Simulation summary

wurtzite gallium mononitride (P6_3mc), Rh_i center, spin magnetic moments of 1 and 0 μB in charge states 0 and -1, respectively, metastable in charge state 0
functional: r²SCAN
mass-weighted atomic displacement between the relaxed 0 and -1 charge states: 1.35 amu^½ Å
max. atomic displacement, 0/-1: 0.14 Å

m-hafnium dioxide, Mo_i center, spin magnetic moments of 1 and 0 μB in charge states -1 and -2, respectively
functional: r²SCAN
mass-weighted atomic displacement between the relaxed -1 and -2 charge states: 5.30 amu^½ Å
max. atomic displacement, -1/-2: 0.28 Å

diamond cubic elemental silicon (Fd-3m), nearest-neighbor Ga_Si–Pt_Si pair, spin magnetic moments of 1 and 0 μB in charge states 0 and -1, respectively
functional: HISS
remark: the spin is unsure
mass-weighted atomic displacement between the relaxed 0 and -1 charge states: 3.04 amu^½ Å
max. atomic displacement, 0/-1: 0.16 Å

α-quartz silicon(IV) oxide (P3_221), P_O center, spin magnetic moments of 0 and 1 μB in charge states +3 and +2, respectively
functional: DD-r2SCAN
remark: it has rearranged away from the named sites; one charge is never the lowest (negative U); an unsure charge correction
mass-weighted atomic displacement between the relaxed +3 and +2 charge states: 7.03 amu^½ Å
max. atomic displacement, +3/+2: 0.89 Å

4H-carborundum, N_i center, spin magnetic moments of 1 and 0 μB in charge states 0 and -1, respectively, metastable in charge state 0
functional: r²SCAN
mass-weighted atomic displacement between the relaxed 0 and -1 charge states: 4.14 amu^½ Å
max. atomic displacement, 0/-1: 0.51 Å

β-trisilicon tetranitride, Bi_Si center, spin magnetic moments of 1 and 0 μB in charge states -2 and -3, respectively
functional: HSE
remark: it has rearranged away from the named sites
mass-weighted atomic displacement between the relaxed -2 and -3 charge states: 3.98 amu^½ Å
max. atomic displacement, -2/-3: 0.69 Å